HSE06 + spin-orbit coupling predicts that mobile electrons in Y3AlO6 (Cmc21) has a Seebeck coefficient at 900 K and a carrier concentration of 1e+18 cm⁻³ of -661 μV/K, a Seebeck coefficient at 900 K and a carrier concentration of 1e+19 cm⁻³ of -464 μV/K, a Seebeck coefficient at 900 K and a carrier concentration of 1e+20 cm⁻³ of -279 μV/K and a Seebeck coefficient at 900 K and a carrier concentration of 1e+21 cm⁻³ of -136 μV/K.

r2SCAN + spin-orbit coupling predicts that mobile electrons in Ag3MoO3F3 (R3) has a Seebeck coefficient at 900 K and a carrier concentration of 1e+18 cm⁻³ of -708 μV/K, a Seebeck coefficient at 900 K and a carrier concentration of 1e+19 cm⁻³ of -510 μV/K, a Seebeck coefficient at 900 K and a carrier concentration of 1e+20 cm⁻³ of -312 μV/K and a Seebeck coefficient at 900 K and a carrier concentration of 1e+21 cm⁻³ of -118 μV/K.

HSE06 + spin-orbit coupling gives mobile holes (h⁺) in BaIn(BF4)F2 (P1) a Seebeck coefficient at 900 K and a carrier concentration of 1e+18 cm⁻³ of 803 μV/K, a Seebeck coefficient at 900 K and a carrier concentration of 1e+19 cm⁻³ of 605 μV/K, a Seebeck coefficient at 900 K and a carrier concentration of 1e+20 cm⁻³ of 406 μV/K and a Seebeck coefficient at 900 K and a carrier concentration of 1e+21 cm⁻³ of 208 μV/K.

HSE06 + spin-orbit coupling gives mobile electrons in hexagonal magnesium boron nitride a Seebeck coefficient at 900 K and a carrier concentration of 1e+18 cm⁻³ of -508 μV/K, a Seebeck coefficient at 900 K and a carrier concentration of 1e+19 cm⁻³ of -312 μV/K and a Seebeck coefficient at 900 K and a carrier concentration of 1e+20 cm⁻³ of -133 μV/K.